We ran r2SCAN+rVV10 on HfSnS3 (Pnma, no. 62) and found that its elastic constant C44 is 17.5 GPa, its elastic constant C55 is 21.9 GPa and its elastic constant C66 is 31.7 GPa.
We ran r2SCAN+rVV10 on C12H18Cu4I4N4 (P-1) and found that its elastic constant C24 is -7.9 GPa, its elastic constant C25 is 5.3 GPa, its elastic constant C26 is -5.9 GPa, its elastic constant C34 is -4.1 GPa, its elastic constant C35 is 5.6 GPa and its elastic constant C36 is -3.2 GPa.
When MgPd2Cu (I4/mmm, no. 139) is calculated with DFT (r2SCAN), the elastic constant C11 is 228 GPa, the elastic constant C12 is 62.5 GPa, the elastic constant C13 is 123 GPa, the elastic constant C33 is 156 GPa, the elastic constant C44 is 81.9 GPa and the elastic constant C66 is 29.9 GPa.
We ran DFT (r2SCAN) on TaCoRuZn (F-43m, no. 216) and found that its elastic constant C11 is 325 GPa, its elastic constant C12 is 166 GPa and its elastic constant C44 is 124 GPa.
When FeCrO2F2 (Pmm2, no. 25) is calculated with r2SCAN+U+rVV10, the elastic constant C44 is 22.1 GPa, the elastic constant C55 is 40.7 GPa and the elastic constant C66 is 86.6 GPa.
When La2WMoC3 (Cm, no. 8) is calculated with DFT (r2SCAN), the elastic constant C46 is -7.1 GPa.
We ran DFT (r2SCAN) on Hf3InN (Cmcm, no. 63) and found that its elastic constant C11 is 283 GPa, its elastic constant C12 is 95.1 GPa, its elastic constant C13 is 111 GPa, its elastic constant C22 is 198 GPa, its elastic constant C23 is 111 GPa and its elastic constant C33 is 247 GPa.
When CaFeSiO5 (C2/c, no. 15) is calculated with r2SCAN+U (remark: elastically unstable), the elastic constant C44 is -38.9 GPa, the elastic constant C55 is 79.4 GPa, the elastic constant C66 is 60.6 GPa, the elastic constant C15 is 30.8 GPa, the elastic constant C25 is 44.2 GPa and the elastic constant C35 is -4.8 GPa.
We ran DFT (r2SCAN) on GeVS2 (P63/mmc, no. 194) and found that its elastic constant C11 is 165 GPa, its elastic constant C12 is 51.6 GPa, its elastic constant C13 is 23.3 GPa, its elastic constant C33 is 217 GPa and its elastic constant C44 is 21.6 GPa.
We ran DFT (r2SCAN) on LuGaO3 (P63/mmc, no. 194) and found that its elastic constant C11 is 280 GPa, its elastic constant C12 is 131 GPa, its elastic constant C13 is 157 GPa, its elastic constant C33 is 275 GPa and its elastic constant C44 is 117 GPa.
When Hf2TiGa (P4/mmm, no. 123) is calculated with DFT (r2SCAN), the elastic constant C11 is 154 GPa, the elastic constant C12 is 67.1 GPa, the elastic constant C13 is 90.7 GPa, the elastic constant C33 is 169 GPa, the elastic constant C44 is 88.7 GPa and the elastic constant C66 is 71.1 GPa.
When Pd4Cu5Ge (P-1, no. 2) is calculated with DFT (r2SCAN), the elastic constant C45 is 4.6 GPa, the elastic constant C46 is 11.7 GPa and the elastic constant C56 is 16.4 GPa.
When Ba8AuO2 (C2/m, no. 12) is calculated with r2SCAN+rVV10, the elastic constant C44 is 6.7 GPa, the elastic constant C55 is 6.1 GPa, the elastic constant C66 is 5.7 GPa, the elastic constant C15 is -0.9 GPa, the elastic constant C25 is -0.7 GPa and the elastic constant C35 is 1.8 GPa.
When RbLiHfS3 (Cmcm) is calculated with DFT (r2SCAN), the elastic constant C44 is 17.7 GPa, the elastic constant C55 is 40.6 GPa and the elastic constant C66 is 18.3 GPa.
When SrCa3Rh (Pm) is calculated with DFT (r2SCAN), the elastic constant C46 is -2.4 GPa.
We ran DFT (r2SCAN) on MgNiPtZn (I-4m2) and found that its elastic constant C11 is 203 GPa, its elastic constant C12 is 107 GPa, its elastic constant C13 is 136 GPa, its elastic constant C33 is 166 GPa, its elastic constant C44 is 91.7 GPa and its elastic constant C66 is 81.5 GPa.